Simulation summary

ωB97M-V/SMD//B3LYP-D4 gives the intermediate in the aqueous cleavage of the Si-Si bond of SiF3-SiH2CH3 (a cluster model of carbon-doped silicon) by HF (3 further explicit waters, etchant at 1 mol/L, associative path; at this point: adduct) a Wiberg bond order between the central Si and the leaving Si of 0.90, a q$_{IAO}$(central Si) of 1.65 e and a partial charge on the leaving silicon from intrinsic atomic orbital analysis of 0.54 e. ωB97M-V/SMD//B3LYP-D4 predicts that TS2 for the aqueous HO$_2$⁻ oxidation of the Si-Si bond in the Si(SiH$_3$)F$_2$-SiH$_3$ silicon cluster (4 further explicit waters, etchant at 1 mol/L, multistep oxidation; at this point: Si-O forms, Si-Si breaks, O-O breaks and H transfer) has a Wiberg bond order between the central Si and the leaving Si of 0.64, a q$_{IAO}$(central Si) of 1.35 e and a partial charge on the leaving silicon from intrinsic atomic orbital analysis of 0.25 e. ωB97M-V/SMD//B3LYP-D4 gives the third transition state in the aqueous cleavage of the Si-Si bond of SiH3-SiH3 (a cluster model of silicon) by HF2⁻ (4 further explicit waters, etchant at 1 mol/L, associative path; at this point: 2 H transfers) a Wiberg bond order between the central Si and the leaving Si of 0.05, a q$_{IAO}$(central Si) of 1.05 e and a partial charge on the leaving silicon from intrinsic atomic orbital analysis of -0.08 e. ωB97M-V/SMD//B3LYP-D4 gives the intermediate in the aqueous oxidation of the Si-Si bond of SiH(OH)2-SiH3 (a cluster model of silicon) by H2O2 with HF (3 further explicit waters, etchant at 1 mol/L, its parts already together, multistep oxidation; at this point: adduct) a Wiberg bond order between the central Si and the leaving Si of 0.89, a q$_{IAO}$(central Si) of 1.22 e and a partial charge on the leaving silicon from intrinsic atomic orbital analysis of 0.29 e. ωB97M-V/SMD//B3LYP-D4 predicts that the second transition state in the aqueous cleavage of the Si-Si bond of SiH(SiH3)(OH)-SiH3 (a cluster model of silicon) by HF with H3O⁺ (3 further explicit waters, etchant at 1 mol/L, its parts already together, associative path; at this point: H transfer) has a Wiberg bond order between the central Si and the leaving Si of 0.96, a q$_{IAO}$(central Si) of 0.76 e and a partial charge on the leaving silicon from intrinsic atomic orbital analysis of 0.35 e. ωB97M-V/SMD//B3LYP-D4 predicts that the second transition state in the aqueous oxidation of the Si-Si bond of SiH(SiH3)(OH)-SiH3 (a cluster model of silicon) by H2O2 with NH3 (3 further explicit waters, etchant at 1 mol/L, its parts already together, multistep oxidation; at this point: Si-O forms, Si-Si breaks, O-O breaks and H transfer) has a Wiberg bond order between the central Si and the leaving Si of 0.71, a q$_{IAO}$(central Si) of 0.90 e and a partial charge on the leaving silicon from intrinsic atomic orbital analysis of 0.26 e. ωB97M-V/SMD//B3LYP-D4 gives the first transition state of silicon wet etching by NH$_2$O⁻, modelled as aqueous cleavage of the Si-Si bond of the cluster SiH(SiH$_3$)(OH)-SiH$_3$ (3 further explicit waters, etchant at 1 mol/L, associative path; at this point: Si-O forms and H transfer) a Wiberg bond order between the central Si and the leaving Si of 0.94, a q$_{IAO}$(central Si) of 0.72 e, a partial charge on the leaving silicon from intrinsic atomic orbital analysis of 0.32 e and a WBI of the forming Si–O bond of 0.19. ωB97M-V/SMD//B3LYP-D4 gives the first transition structure for solution-phase (water) oxidation of the Si–Si linkage of Si(SiH$_3$)(OH)$_2$–SiH$_3$, a silicon cluster model, by H$_2$O$_2$ (6 further explicit waters, etchant at 1 mol/L, multistep oxidation; at this point: Si-O forms and H transfer) a Wiberg bond order between the central Si and the leaving Si of 0.90, a q$_{IAO}$(central Si) of 1.08 e, a partial charge on the leaving silicon from intrinsic atomic orbital analysis of 0.29 e and a WBI of the forming Si–O bond of 0.32. ωB97M-V/SMD//B3LYP-D4 gives the first transition state in the aqueous cleavage of the Si-Si bond of SiH(OH)-Si on an edge of a ten-atom cage cut from silicon and capped with H, as on a (100) face (a cluster model of silicon) by NH2O⁻ (3 further explicit waters, etchant at 1 mol/L, associative path; at this point: Si-O forms and H transfer) a Wiberg bond order between the central Si and the leaving Si of 0.94, a q$_{IAO}$(central Si) of 0.78 e, a partial charge on the leaving silicon from intrinsic atomic orbital analysis of 0.00 e and a WBI of the forming Si–O bond of 0.13. ωB97M-V/SMD//B3LYP-D4 predicts that the first transition state in the aqueous oxidation of the Si-Si bond of SiH(OH)-Si on an edge of a ten-atom cage cut from silicon and capped with H, as on a (100) face (a cluster model of silicon) by ClO⁻ (3 further explicit waters, etchant at 1 mol/L, multistep oxidation; at this point: Si-O forms) has a Wiberg bond order between the central Si and the leaving Si of 0.92, a q$_{IAO}$(central Si) of 0.82 e, a partial charge on the leaving silicon from intrinsic atomic orbital analysis of -0.03 e and a WBI of the forming Si–O bond of 0.19. ωB97M-V/SMD//B3LYP-D4 gives the second transition state in the aqueous cleavage of the Si-Si bond of Si(SiH$_3$)$_2$(OH)-SiH$_3$ (a cluster model of silicon) by OH⁻ (4 further explicit waters, etchant at 1 mol/L, associative path; at this point: Si-Si breaks) a Wiberg bond order between the central Si and the leaving Si of 0.08, a q$_{IAO}$(central Si) of 1.03 e and a partial charge on the leaving silicon from intrinsic atomic orbital analysis of -0.28 e. ωB97M-V/SMD//B3LYP-D4 predicts that the second transition state in the aqueous cleavage of the Si-Si bond of Si(OH)3-SiH2CH3 (a cluster model of carbon-doped silicon) by HF (3 further explicit waters, etchant at 1 mol/L, associative path; at this point: Si-Si breaks and 3 H transfers) has a Wiberg bond order between the central Si and the leaving Si of 0.14, a q$_{IAO}$(central Si) of 1.95 e and a partial charge on the leaving silicon from intrinsic atomic orbital analysis of -0.02 e. ωB97M-V/SMD//B3LYP-D4 predicts that the third transition state in the aqueous cleavage of the Si-Si bond of SiH(NH2)2-SiH3 (a cluster model of silicon-rich nitride) by water (3 further explicit waters, in pure water, associative path; at this point: Si-O forms) has a Wiberg bond order between the central Si and the leaving Si of 0.91, a q$_{IAO}$(central Si) of 1.15 e, a partial charge on the leaving silicon from intrinsic atomic orbital analysis of 0.30 e and a WBI of the forming Si–O bond of 0.16. ωB97M-V/SMD//B3LYP-D4 gives the first transition state in the aqueous oxidation of the Si-Si bond of SiH2-Si on an edge of a ten-atom cage cut from silicon and capped with H, as on a (100) face (a cluster model of silicon) by ClO⁻ (3 further explicit waters, etchant at 1 mol/L, multistep oxidation; at this point: Si-O forms) a Wiberg bond order between the central Si and the leaving Si of 0.86, a q$_{IAO}$(central Si) of 0.39 e, a partial charge on the leaving silicon from intrinsic atomic orbital analysis of -0.04 e and a WBI of the forming Si–O bond of 0.18. ωB97M-V/SMD//B3LYP-D4 predicts that the second transition state in the aqueous cleavage of the Si-Si bond of SiF3-SiH2PH2 (a cluster model of phosphorus-doped silicon) by HF2⁻ (3 further explicit waters, etchant at 1 mol/L, associative path; at this point: Si-F forms and H transfer) has a Wiberg bond order between the central Si and the leaving Si of 0.85, a q$_{IAO}$(central Si) of 1.70 e, a partial charge on the leaving silicon from intrinsic atomic orbital analysis of 0.27 e and a WBI of the forming Si–F bond of 0.15. ωB97M-V/SMD//B3LYP-D4 predicts that the first intermediate in the aqueous cleavage of the Si-Si bond of SiF2-Si on an edge of a ten-atom cage cut from silicon and capped with H, as on a (100) face (a cluster model of silicon) by NH2O⁻ (3 further explicit waters, etchant at 1 mol/L, associative path; at this point: adduct) has a Wiberg bond order between the central Si and the leaving Si of 0.88, a q$_{IAO}$(central Si) of 1.23 e, a partial charge on the leaving silicon from intrinsic atomic orbital analysis of -0.04 e and a Si-O WBO (newly formed bond) of 0.66.